Crystal & Space group & Case & Method & Remark & Result & experiment \\
\hline
β-gallia & C2/m & N_O–Sn_Ga pair, charge-state-specific ground-state geometry & DD-r2SCAN & its two charges lie on unlike sites or axes; not checked against measurements & transition level above valence band (+1/0) 2.57 eV; pressure coefficient of the transition level's height above the valence band (+1/0) 4 meV/GPa; pressure coefficient of the transition level's depth below the conduction band (+1/0) 41 meV/GPa & - \\
magnesia & Fm-3m & point defect Cu_Mg, total magnetization (μB): 2 for q = +1, 1 for q = 0 & DD-r2SCAN & - & transition level above valence band (+1/0) 2.20 eV; transition level below conduction band (+1/0) 6.43 eV & - \\
extra Ir atom in borosilicate glass with four B to 15 Si & - & mean over the most stable site of each cell & PBEsol on r2SCAN geometries & not checked against measurements; the glass is a bond-switching model; inside a band & transition level above valence band (+3/+2) -0.60 eV & - \\
HfZrO4 & P-1 & Fe on Hf's site, an ordered alloy & DD-RSH-CAM & less sure for a partly filled d or f shell; this method missed its lab check & transition level above valence band (0/-1) 1.53 eV; transition level below conduction band (0/-1) 5.00 eV; transition level above valence band (-1/-2) 4.46 eV; transition level below conduction band (-1/-2) 2.07 eV & - \\
Al4Sb3As & P-43m & point defect Ir_Al, chemically ordered alloy & DD-RSH-CAM & spin-orbit coupling matters here, and is left out; less sure for a partly filled d or f shell; a lower state may be missing & transition level above valence band (+1/0) 0.40 eV; transition level below conduction band (+1/0) 1.08 eV; transition level above valence band (0/-1) 1.08 eV; transition level below conduction band (0/-1) 0.39 eV & - \\
polar orthorhombic hafnium dioxide & Pca2_1 & point defect In_Hf, total magnetization (μB): 1 for q = -2, 0 for q = -3 & HISS & one charge is never the lowest (negative U); the same atoms are lower as another defect; this method missed its lab check & transition level above valence band (-2/-3) 6.01 eV; transition level below conduction band (-2/-3) 0.96 eV & - \\
tetragonal SrTiO3 & I4/mcm & Ag on Ti's site, net spin 2 μB at charge -1 and 1 μB at charge -2 & DD-r2SCAN & depends on the cell's size; may include a distortion of the host itself & transition level above valence band (-1/-2) 1.81 eV; transition level below conduction band (-1/-2) 1.94 eV & - \\
β-trisilicon tetranitride & - & point defect Fe_Si, charge-state-specific ground-state geometry & HSE06 & not checked against measurements & transition level above valence band (-1/-2) 3.71 eV; pressure coefficient of the transition level's height above the valence band (-1/-2) 17 meV/GPa; pressure coefficient of the transition level's depth below the conduction band (-1/-2) -3 meV/GPa & - \\
luzonite Ga3AlAs4 & P-43m & point defect Co_Al, chemically ordered alloy & r2SCAN with HSE06 band edges & not converged with the cell's size; less sure for a partly filled d or f shell; this method missed its lab check & transition level above valence band (0/-1) 0.15 eV; transition level below conduction band (0/-1) 1.52 eV & - \\
InAl3As4 & P-43m & point defect Ca_In, chemically ordered alloy & HSE06 & not converged with the cell's size; not checked against measurements & transition level above valence band (0/-1) 0.26 eV; transition level below conduction band (0/-1) 1.89 eV & - \\
zinc-blende GaP & F-43m & Hf on Ga's site, in its lowest form at each charge & DD-r2SCAN & not checked against measurements & transition level above valence band (0/-1) 2.09 eV; pressure coefficient of the transition level's height above the valence band (0/-1) -5 meV/GPa; pressure coefficient of the transition level's depth below the conduction band (0/-1) -13 meV/GPa & - \\
Cl adatom on free-standing monolayer BiOCl & - & - & HSE06 & such values missed their lab check & transition level above valence band (0/-1) 1.27 eV; transition level below conduction band (0/-1) 2.50 eV; transition level relative to the vacuum level (0/-1) -6.91 eV & - \\
quartz (silicon dioxide) & P3_221 & P_Si–H_i pair, total magnetic moment 1 μB for q = -1 and 0 μB for q = -2, metastable configuration at q = -1 & r²SCAN & one charge is never the lowest (negative U); the pair isn't bound at some charges; this method missed its lab check & transition level above valence band (-1/-2) 4.07 eV; transition level below conduction band (-1/-2) 2.54 eV & - \\
added Rh atom in a-Al3O3N & - & mean over the most stable site of each cell & HSE06 on r2SCAN geometries & not checked against measurements; a learned potential made the glass & transition level above valence band (+3/+2) 0.81 eV; transition level above valence band (+2/+1) 1.55 eV; transition level above valence band (+1/0) 2.91 eV; transition level above valence band (0/-1) 3.25 eV & - \\
wurtzite ZnO & P63mc & C on O's site, net spin 0 μB at charge +4 and 1 μB at charge +3 & HISS & the same atoms are lower as another defect; one charge is never the lowest (negative U); an unsure charge correction; this method missed its lab check & transition level above valence band (+4/+3) 1.95 eV; transition level below conduction band (+4/+3) 1.52 eV & - \\
zinc-blende indium(III) antimonide & F-43m & point defect Au_In & r2SCAN+rVV10 with HSE06 band edges & an unsure finite-size correction; spin-orbit coupling matters here, and is left out; less sure for a partly filled d or f shell; may be too deep; a charge may not be stable; only probably shallow; this method missed its lab check & transition level above valence band (0/-1) 0.16 eV; transition level below conduction band (0/-1) 0.20 eV & InSb (F-43m): defect level above the valence band = 42.5 meV (single crystal, for Au, deep acceptor, ground state, zero-field intercept, magneto-optical photoconductivity), defect level above the valence band = 0.066 eV (for Au, acceptor, higher of two levels, photoconductivity spectral response) \\
added gallium atom in densified amorphous SiO2 & - & mean over the most stable site of each cell & r²SCAN & not checked against measurements; the glass is a bond-switching model & transition level above valence band (+3/+1) 0.89 eV; transition level above valence band (+1/0) 4.67 eV & - \\
added nickel atom in amorphous SiOₓ at x = 1.5 & - & mean over the most stable site of each cell & r2SCAN+rVV10 on r2SCAN geometries & not checked against measurements; the glass is a bond-switching model & transition level above valence band (+1/0) 0.43 eV; transition level above valence band (0/-1) 2.48 eV & - \\
zinc-blende GaAs & F-43m & Nb on Ga's site, in its lowest form at each charge & DD-r2SCAN & - & transition level above valence band (+1/0) 0.25 eV; pressure coefficient of the transition level's height above the valence band (+1/0) -5 meV/GPa; pressure coefficient of the transition level's depth below the conduction band (+1/0) 119 meV/GPa & - \\
diamond-cubic germanium & Fd-3m & C_Ge–V_Ge pair, charge-state-specific ground-state geometry & DD-r2SCAN & the spin is unsure & transition level above valence band (-1/-2) 0.42 eV; pressure coefficient of the transition level's height above the valence band (-1/-2) -3 meV/GPa; pressure coefficient of the transition level's depth below the conduction band (-1/-2) 52 meV/GPa & - \\
zinc-blende ZnS & F-43m & point defect P_S, total magnetization (μB): 0 for q = +3, 1 for q = +2 & HISS & it has rearranged away from the named sites; one charge is never the lowest (negative U); this method missed its lab check & transition level above valence band (+3/+2) 0.33 eV; transition level below conduction band (+3/+2) 3.59 eV & - \\
ceria (CeO2) & Fm-3m & interstitial Cr & r2SCAN with HSE06 band edges & a lower state may be missing; less sure for a partly filled d or f shell; r2SCAN misplaces the host's 4f levels; an unsure finite-size correction; a charge may not be stable; the host's gap may be too narrow & transition level above valence band (+6/+5) 0.42 eV; transition level below conduction band (+6/+5) 3.21 eV; transition level above valence band (+5/+4) 0.61 eV; transition level below conduction band (+5/+4) 3.02 eV & - \\
Ti on Mo's site in free-standing monolayer MoSSe (Janus 2H) & - & - & r2SCAN+rVV10 with spin–orbit coupling & such values missed their lab check & transition level above valence band (-1/-2) 1.56 eV; transition level below conduction band (-1/-2) 0.04 eV; transition level relative to the vacuum level (-1/-2) -4.25 eV & - \\
YAl3N4 & Cm & point defect Li_Y, chemically ordered alloy & HSE06 & the host's gap may be too narrow & transition level above valence band (+2/+1) 0.46 eV; transition level below conduction band (+2/+1) 3.27 eV & - \\